DFT results

When an H atom (of a hydroxyl; nearest O at 0.981 and 2.06 Å; its O has Ga at 1.84 Å (which has 4 O), Zn at 2.08 Å (4 O)) at interstitial H (charge +1; as a hydroxyl; nearest metals Ga at 2.4 Å, Zn at 2.5 Å, Ga at 3.0 Å, Ga at 3.1 Å and Ga at 3.2 Å) in amorphous Ga-Zn oxide (Ga:Zn = 5:1) is calculated with HSE06 on r2SCAN geometries (remark: such values missed their lab check, which had only other elements; a learned potential made the glass), the ²H quadrupole coupling C_Q (eQV_zz/h) is 0.251 MHz and the electric-field-gradient (EFG) asymmetry η is 0.05.